According to DFT (r2SCAN), cubic Ga4Ru4Ca3 [I-43m, cubic] has a G-modulus of 42 GPa and a modulus of elasticity in tension of 111 GPa. At the DFT (r2SCAN) level, CsLu2CuSe4 [Cmcm] shows a G-modulus of 29 GPa and a modulus of elasticity in tension of 74 GPa. At the DFT (r2SCAN) level, Ti3SnO8 [Immm] shows a G-modulus of 110 GPa and a modulus of elasticity in tension of 285 GPa. At the r²SCAN+rVV10 level, rucklidgeite (Bi2PbTe4) shows a G-modulus of 21 GPa and a modulus of elasticity in tension of 53 GPa. According to DFT (r2SCAN), monoclinic Cd5Ag5Mg2 [C2/m, monoclinic] has a G-modulus of 19 GPa and a modulus of elasticity in tension of 52 GPa. According to r²SCAN+D4, rhombohedral BiTbSe3 [R3m, rhombohedral] has a G-modulus of 19 GPa and a modulus of elasticity in tension of 47 GPa. At the r²SCAN+rVV10 level, NiAs-type SnPt shows a G-modulus of 50 GPa and a modulus of elasticity in tension of 136 GPa. According to r²SCAN+rVV10, orthorhombic ZrSc2O [Cmmm, orthorhombic] has a G-modulus of 60 GPa and a modulus of elasticity in tension of 151 GPa.